Simulation summary

TlYS2 (No. 166) | HSE06 | calculated band gap: 2.07 eV
SrCa3Al3Si5 (No. 156) | r2SCAN | spread of the superconducting gap over the Fermi surface in r2SCAN: 90 % | coherence length without defects in r2SCAN: 204 nm | London penetration depth without defects in r2SCAN: 79 nm | product of λ and the phonons' mean square energy in r2SCAN: 251 meV² | logarithmic mean energy of the phonons that couple in r2SCAN: 14.8 meV
AgFeV2O7 (No. 2) | r²SCAN+U | calculated least direct gap: 1.69 eV | calculated band gap with spin-orbit coupling: 1.66 eV
VRuIr6 (P4332) | r2SCAN | volume: 14.0 Å³/atom
NaZnSb (P4/nmm) | r2SCAN | formation energy: -0.41 eV/atom
Hf2CN (R-3m) | r²SCAN, harmonic | lowest optical phonon at Γ (negative if imaginary) by r2SCAN: 122 cm⁻¹ | highest phonon at Γ without the LO shift by r2SCAN: 660 cm⁻¹ | lowest phonon among the waves that double the cell (negative if imaginary) by r2SCAN: 87 cm⁻¹ | most imaginary phonon (negative, or 0 if there is none) by r2SCAN: 0 cm⁻¹ | top of the phonon spectrum by r2SCAN: 674 cm⁻¹ | mean phonon frequency by r2SCAN: 343 cm⁻¹
Ba2AgN (No. 63) | PBEsol | formation energy: -0.39 eV/atom
NaInO2 (No. 166), carriers: electrons | a thermal average over PBEsol's bands (fitted to HSE06's) | electrons' conductivity mass on HSE06's bands: 0.315 mₑ
pyrochlore Sc2Si2O7 (Fd-3m), (110) surface | r²SCAN+rVV10 (remark: may be polar) | surface energy: 2.13 J/m2
Dy3Fe2B10 (No. 10) | r2SCAN | density: 7.71 g/cm³ | energy above competing phases: 58 meV/atom | states at Fermi level: 0.24 per eV per atom
alpha-NF3 (Pnma) | rev-vdW-DF2 | volume: 15.0 Å³/atom
CoIrAl6 (No. 187), (11-26) face, NSP calculation | r2SCAN | work function: 4.53 eV